First-principles data

| Formula | Space group | Method | Result |
|---|---|---|---|
| Os2Bi5O12 | C2/m | r²SCAN | NN Os–O separation 1.98 Å; NN Bi–O separation 2.22 Å |
| ThCaCl6 | R-3 | r2SCAN+rVV10 | NN Th–Cl separation 2.69 Å; NN Ca–Cl separation 2.73 Å |
| TiScSbO6 | P-31c | r²SCAN | NN Ti–O separation 1.97 Å; NN Sb–O separation 1.98 Å; NN Sc–O separation 2.15 Å |
| AgMn3(CO3)4 | R32 | r2SCAN+U | NN C–O separation 1.28 Å; NN Mn–O separation 2.07 Å; NN Ag–O separation 2.48 Å |
| Al3Cu2IrZr2Hf | Amm2 | r²SCAN | NN Cu–Al separation 2.50 Å; NN Ir–Al separation 2.59 Å; NN Hf–Ir separation 2.71 Å; NN Zr–Ir separation 2.75 Å |
| CrN6H18I7 | C2/m | r2SCAN+U+rVV10 | NN N–H separation 1.02 Å; NN Cr–N separation 2.07 Å; NN H–I separation 2.55 Å; NN I–I separation 2.84 Å |
| Y12Fe6Zn | Im-3 | r²SCAN | NN Fe–Fe separation 2.19 Å; NN Y–Fe separation 2.78 Å; NN Y–Zn separation 3.44 Å |
| NbZrMnO6 | P4_2nm | r2SCAN+U | NN Nb–O separation 1.91 Å; NN Mn–O separation 1.95 Å; NN Zr–O separation 2.07 Å |
| PbNaKCl6 | P-31c | r2SCAN+rVV10 | NN Pb–Cl separation 2.55 Å; NN Na–Cl separation 2.77 Å; NN K–Cl separation 3.09 Å |
| C6H4N6O8Pb3 | C2/c | r2SCAN+rVV10 | NN O–H separation 0.97 Å; NN N–H separation 1.03 Å; NN C–O separation 1.26 Å; NN C–N separation 1.34 Å; NN Pb–O separation 2.36 Å |
| PtFeZr4 | P4/mcc | r²SCAN | NN Fe–Fe separation 2.74 Å; NN Pt–Pt separation 2.74 Å; NN Zr–Fe separation 2.76 Å |
| Rb2SiS4 | C2/m | r2SCAN+rVV10 | NN Si–S separation 2.06 Å; NN S–S separation 2.10 Å; NN Rb–S separation 3.29 Å |
| Rb3Be2PaO6 | P-3m1 | r²SCAN | NN Be–O separation 1.55 Å; NN Pa–O separation 2.19 Å; NN Rb–O separation 2.90 Å |
| MgRbCs2Br5 | Immm | r2SCAN+rVV10 | NN Mg–Br separation 2.61 Å; NN Cs–Br separation 3.51 Å; NN Rb–Br separation 3.77 Å |
| NbPd2Cu2 | C2/m | r²SCAN | NN Cu–Cu separation 2.63 Å; NN Nb–Pd separation 2.66 Å |
| RbSbB2O6 | Pmn2_1 | r²SCAN | NN B–O separation 1.35 Å; NN Sb–O separation 1.92 Å; NN Rb–O separation 2.89 Å |
| PaLaNa2S4 | P2/m | r²SCAN | NN Pa–S separation 2.80 Å; NN La–S separation 2.89 Å; NN Na–S separation 2.91 Å |
| Ti2ScTe4 | C2/m | r2SCAN+rVV10 | NN Ti–Te separation 2.76 Å; NN Sc–Te separation 2.88 Å |
| Ir2RhCa2 | Immm | r²SCAN | NN Ir–Ir separation 2.41 Å; NN Rh–Ir separation 2.63 Å; NN Ca–Rh separation 3.02 Å |
| W2YSi2 | I4/mmm | r²SCAN | NN Si–Si separation 2.39 Å; NN W–Si separation 2.54 Å; NN Y–Si separation 3.04 Å |
| Cs2CaCu2Cl6 | C2/m | r2SCAN+rVV10 | NN Cu–Cl separation 2.22 Å; NN Ca–Cl separation 2.69 Å; NN Cs–Cl separation 3.54 Å |
| SnPb3Sr4Te8 | R-3m | r2SCAN+rVV10 | NN Sn–Te separation 3.24 Å; NN Pb–Te separation 3.27 Å; NN Sr–Te separation 3.31 Å |
| Al3LiFr2F12 | R-3m | r²SCAN | NN Al–F separation 1.75 Å; NN Li–F separation 2.07 Å; NN Fr–F separation 3.06 Å |
| Cs2NaSbS4 | Fddd | r2SCAN+rVV10 | NN Sb–S separation 2.35 Å; NN Na–S separation 2.68 Å; NN Cs–S separation 3.62 Å |